Sn₃Se₄ (R-3m, #166)
functional: r2SCAN+rVV10
vertical distance between the top and bottom atoms of a layer: 10.16 angstrom
monolayer strain on release from the crystal: -0.3 %
interlayer distance in the bulk crystal: 13.06 angstrom
min. interlayer contact length: 3.73 angstrom

C₈H₇KS₂ (P2₁/c, #14)
functional: r2SCAN+rVV10
vertical distance between the top and bottom atoms of a layer: 11.41 angstrom
interlayer distance in the bulk crystal: 11.12 angstrom
min. interlayer contact length: 2.44 angstrom

CaGeBr4 (C2)
functional: r2SCAN+rVV10
vertical distance between the top and bottom atoms of a layer: 3.17 angstrom
monolayer strain on release from the crystal: 0.0 %
interlayer distance in the bulk crystal: 6.25 angstrom
min. interlayer contact length: 3.90 angstrom

SiS2 (P21/c)
functional: r2SCAN+rVV10
vertical distance between the top and bottom atoms of a layer: 3.13 angstrom
interlayer distance in the bulk crystal: 6.01 angstrom
min. interlayer contact length: 3.76 angstrom

TlCaTeI (R3m)
functional: r2SCAN+rVV10
vertical distance between the top and bottom atoms of a layer: 5.48 angstrom
monolayer strain on release from the crystal: -0.7 %
interlayer distance in the bulk crystal: 8.44 angstrom
min. interlayer contact length: 3.88 angstrom

Nb₂SiTe₄ (P2/m, #10)
functional: r2SCAN+rVV10
vertical distance between the top and bottom atoms of a layer: 4.14 angstrom
interlayer distance in the bulk crystal: 7.34 angstrom
min. interlayer contact length: 3.87 angstrom

NbNi₂TeSe₂ (P2₁/m, #11)
functional: r2SCAN+rVV10
vertical distance between the top and bottom atoms of a layer: 3.94 angstrom
interlayer distance in the bulk crystal: 6.63 angstrom
min. interlayer contact length: 3.67 angstrom

YS₂Br₂ (P-1, #2)
functional: r2SCAN+rVV10
vertical distance between the top and bottom atoms of a layer: 3.61 angstrom
interlayer distance in the bulk crystal: 6.42 angstrom
min. interlayer contact length: 3.45 angstrom

Ta₂PtSe₆ (C2/m, #12)
functional: r2SCAN+rVV10
vertical distance between the top and bottom atoms of a layer: 3.87 angstrom
interlayer distance in the bulk crystal: 6.22 angstrom
min. interlayer contact length: 3.54 angstrom

NaAuBr₄·2H₂O (Pnma, #62)
functional: r2SCAN+rVV10
vertical distance between the top and bottom atoms of a layer: 5.82 angstrom
interlayer distance in the bulk crystal: 6.61 angstrom
min. interlayer contact length: 2.51 angstrom

Te₂Se (R3m, #160)
functional: r2SCAN+rVV10
vertical distance between the top and bottom atoms of a layer: 3.45 angstrom
monolayer strain on release from the crystal: -0.2 %
interlayer distance in the bulk crystal: 6.49 angstrom
min. interlayer contact length: 3.82 angstrom

Na2Pt(OH)6 (P-3)
functional: r2SCAN+rVV10
vertical distance between the top and bottom atoms of a layer: 3.68 angstrom
monolayer strain on release from the crystal: -1.5 %
interlayer distance in the bulk crystal: 4.54 angstrom
min. interlayer contact length: 1.87 angstrom

indium monosulfide (P-6m2, #187)
functional: r2SCAN+rVV10
vertical distance between the top and bottom atoms of a layer: 5.15 angstrom
monolayer strain on release from the crystal: -0.3 %
interlayer distance in the bulk crystal: 8.12 angstrom
min. interlayer contact length: 3.73 angstrom

RbReO₂F₄ (P-42₁m, #113)
functional: r2SCAN+rVV10
vertical distance between the top and bottom atoms of a layer: 7.96 angstrom
monolayer strain on release from the crystal: 1.1 %
interlayer distance in the bulk crystal: 9.45 angstrom
min. interlayer contact length: 2.91 angstrom

Ge3As2P (C2/m)
functional: r2SCAN+rVV10
vertical distance between the top and bottom atoms of a layer: 4.82 angstrom
interlayer distance in the bulk crystal: 6.73 angstrom
min. interlayer contact length: 3.50 angstrom

Ta₂Te₃ (P2₁/m, #11)
functional: r2SCAN+rVV10
vertical distance between the top and bottom atoms of a layer: 4.10 angstrom
interlayer distance in the bulk crystal: 7.15 angstrom
min. interlayer contact length: 3.79 angstrom

ScPSe₃S (P-1, #2)
functional: r2SCAN+rVV10
vertical distance between the top and bottom atoms of a layer: 5.27 angstrom
interlayer distance in the bulk crystal: 6.85 angstrom
min. interlayer contact length: 3.68 angstrom

AuAlTe₂ (Ibam, #72)
functional: r2SCAN+rVV10
vertical distance between the top and bottom atoms of a layer: 3.13 angstrom
interlayer distance in the bulk crystal: 4.96 angstrom
min. interlayer contact length: 3.75 angstrom

Co₃MnO₈ (R-3m, #166)
functional: r2SCAN+U+rVV10
vertical distance between the top and bottom atoms of a layer: 1.89 angstrom
monolayer strain on release from the crystal: -0.2 %
interlayer distance in the bulk crystal: 4.38 angstrom
min. interlayer contact length: 2.97 angstrom

RbGeH (P2₁/m, #11)
functional: r2SCAN+rVV10
vertical distance between the top and bottom atoms of a layer: 4.21 angstrom
interlayer distance in the bulk crystal: 6.67 angstrom
min. interlayer contact length: 3.87 angstrom

InCrS₃ (P2₁/m, #11)
functional: r2SCAN+rVV10
vertical distance between the top and bottom atoms of a layer: 5.81 angstrom
interlayer distance in the bulk crystal: 8.59 angstrom
min. interlayer contact length: 3.65 angstrom

ZrHTeCl (R3m, #160)
functional: r2SCAN+rVV10
vertical distance between the top and bottom atoms of a layer: 3.71 angstrom
monolayer strain on release from the crystal: 0.0 %
interlayer distance in the bulk crystal: 7.05 angstrom
min. interlayer contact length: 3.95 angstrom

Zr2TiTe6 (C2/m)
functional: r2SCAN+rVV10
vertical distance between the top and bottom atoms of a layer: 3.60 angstrom
monolayer strain on release from the crystal: 0.0 %
interlayer distance in the bulk crystal: 6.70 angstrom
min. interlayer contact length: 3.86 angstrom

Sn₂SeS₃ (Pm, #6)
functional: r2SCAN+rVV10
vertical distance between the top and bottom atoms of a layer: 3.07 angstrom
monolayer strain on release from the crystal: -0.2 %
interlayer distance in the bulk crystal: 6.05 angstrom
min. interlayer contact length: 3.67 angstrom